1. In2Ga5PAs6 [R3m], neutral In vacancy (site 2 of 2), 42-atom cell, from the pure elements: DFT (LDA) (remark: doubtful: it includes the strain energy of another functional's geometry) E_f 2.64 eV
2. La₂YLuO₆ [R3], neutral O interstitial (Oᵢ), 30-atom simulation cell, with respect to the elemental phases: DFT (r2SCAN) E_f 0.39 eV
3. TiHg2Cd [P4/mmm], neutral Ti-on-Hg antisite, 32-atom cell, from the pure elements: DFT-PBEsol E_f 0.16 eV
4. Y₄Ga₂O [I4/mmm], neutral Ga vacancy (V_Ga), 35-atom simulation cell, with respect to the elemental phases: hybrid DFT (HSE06) (remark: doubtful: it includes the strain energy of another functional's geometry) E_f 2.62 eV
5. HfPdZn₄ [P6/mmm], neutral interstitial B (Bᵢ), 36-atom simulation cell, with respect to the elemental phases: DFT (r2SCAN) E_f 1.05 eV
6. Ga₇AlAs₂Sb₆ [Pm], neutral Ga vacancy (V_Ga) (site 7 of 7), 32-atom simulation cell, with respect to the elemental phases: vdW-DF-cx (remark: doubtful: it includes the strain energy of another functional's geometry) E_f 1.83 eV
7. Ge₅Si [R32], neutral Si vacancy (V_Si), 48-atom simulation cell, Ge-rich chemical potentials: DFT (LDA) (remark: doubtful: it includes the strain energy of another functional's geometry) E_f 2.56 eV
8. La₂H₂Cl₃I [P3m1], neutral La interstitial (Laᵢ), 32-atom simulation cell, with respect to the elemental phases: PBEsol+D3(BJ) (remark: doubtful: it includes the strain energy of another functional's geometry) E_f 1.35 eV
9. ScZn2 [P-62m], neutral Zn vacancy (next to 3 Sc and 6 Zn), 27-atom cell, Sc-rich: hybrid DFT (HSE06) (remark: doubtful: it includes the strain energy of another functional's geometry) E_f 0.52 eV
10. CaPd₂In₇ [I4/mmm], neutral In vacancy (V_In) (10-fold site), 30-atom simulation cell, with respect to the elemental phases: DFT-PBEsol E_f 2.03 eV
11. TiTa2NbC4 [P4/mmm], neutral Ta-on-Nb antisite, 32-atom cell, from the pure elements: vdW-DF-cx (remark: doubtful: it includes the strain energy of another functional's geometry) E_f -0.12 eV
12. Nb₂WMoSi₈ [Cmm2], neutral Nb vacancy (V_Nb) (site 1 of 2), 36-atom simulation cell, with respect to the elemental phases: PET-MAD-S 1.6 (machine-learned potential) E_f 4.27 eV
13. RbK₂SbBr₆ [R3], neutral K vacancy (V_K) (site 1 of 2), 40-atom simulation cell, with respect to the elemental phases: SevenNet-l3i5 (machine-learned potential) E_f 3.00 eV
14. BaAuGa [P2₁3], neutral Ga vacancy (V_Ga), 24-atom simulation cell, with respect to the elemental phases: hybrid DFT (HSE06) (remark: doubtful: it includes the strain energy of another functional's geometry) E_f 1.81 eV
15. Mg₁₄YSn [P6̄m2], neutral Mg vacancy (V_Mg) (next to 12 Mg), 32-atom simulation cell, with respect to the elemental phases: rMS-RPBEl (remark: doubtful: it includes the strain energy of another functional's geometry) E_f 1.10 eV
16. MgTa₂Pd₉ [P4/mmm], neutral interstitial N (Nᵢ), 24-atom simulation cell, with respect to the elemental phases: hybrid DFT (HSE06) (remark: doubtful: it includes the strain energy of another functional's geometry) E_f 1.29 eV
17. Fe7Ir [I4/mmm], neutral Fe-on-Ir antisite, 32-atom cell, Fe-rich: DFT-PBEsol E_f 0.01 eV
18. Na₂AgP [Cmcm], neutral Ag interstitial (Agᵢ), 32-atom simulation cell, with respect to the elemental phases: hybrid DFT (HSE06) (remark: doubtful: it includes the strain energy of another functional's geometry) E_f 1.64 eV
19. Ba4PbSn3O12 [Im-3m], neutral Sn vacancy, 40-atom cell, from the pure elements: r2SCAN+SOC (remark: doubtful: it includes the strain energy of another functional's geometry) E_f 11.83 eV
20. Ga₂NAs [R3m], neutral Ga-on-As antisite defect (Ga_As), 28-atom simulation cell, with respect to the elemental phases: DFT (LDA) (remark: doubtful: it includes the strain energy of another functional's geometry) E_f 1.00 eV
21. MgSn₂ZnO₄ [Pm], neutral O vacancy (V_O) (site 1 of 4), 32-atom simulation cell, with respect to the elemental phases: MACE-MPA-0+D3(BJ) (machine-learned potential) E_f 4.25 eV
22. CuNi₅Te₈ [I4̄m2], neutral interstitial N (Nᵢ), 28-atom simulation cell, with respect to the elemental phases: hybrid DFT (HSE06) (remark: doubtful: it includes the strain energy of another functional's geometry) E_f 3.04 eV
23. YFe₂O₄ [C2/m], neutral Fe interstitial (Feᵢ), 28-atom simulation cell, with respect to the elemental phases: hybrid DFT (HSE06) (remark: doubtful: it includes the strain energy of another functional's geometry) E_f 1.92 eV
24. TlMnAlF₆ [P312], neutral interstitial He (Heᵢ), 27-atom simulation cell, with respect to the elemental phases: r2SCAN+rVV10 (remark: doubtful: it includes the strain energy of another functional's geometry) E_f 0.01 eV
25. ZrPd₁₄In [P4/mmm], neutral Pd vacancy (V_Pd) (site 5 of 5), 32-atom simulation cell, with respect to the elemental phases: TM (remark: doubtful: it includes the strain energy of another functional's geometry) E_f 1.85 eV
26. Mg₃Rh₃In [R3̄m], neutral In interstitial (Inᵢ), 28-atom simulation cell, with respect to the elemental phases: DFT-PBEsol E_f -0.96 eV
27. SrAg3Ga9 [P-1], neutral Ga vacancy (site 4 of 5), 26-atom cell, from the pure elements: DFT (r2SCAN) (remark: doubtful: a label or description may not fit the structure that was computed) E_f -0.34 eV
28. Cu₄ZnAl₃ [Pmma], neutral Zn vacancy (V_Zn), 32-atom simulation cell, with respect to the elemental phases: r2SCAN+D3(BJ)-ATM E_f 0.97 eV
29. V₇Al [Cmmm], neutral Al vacancy (Vac_Al), 32-atom simulation cell, Al-rich chemical potentials: DFT (r2SCAN) E_f 3.42 eV
30. CrCuAl [P4/nmm], neutral Cu-on-Al antisite defect (Cu_Al), 24-atom simulation cell, with respect to the elemental phases: r2SCAN+rVV10 (remark: doubtful: the cells may be in different spin or electronic states, so their differences needn't come from the stated change) E_f -0.14 eV
31. SnSi₃C₂Ge₂ [Pm], neutral Si vacancy (V_Si) (site 6 of 6), 32-atom simulation cell, with respect to the elemental phases: DFT (LDA) (remark: doubtful: it includes the strain energy of another functional's geometry) E_f 2.89 eV
32. Cd₂Sn₃ZnO₆ [Cm], neutral Cd vacancy (V_Cd) (4-fold site), 24-atom simulation cell, with respect to the elemental phases: HSE06+D3(BJ) (remark: doubtful: it includes the strain energy of another functional's geometry) E_f 2.17 eV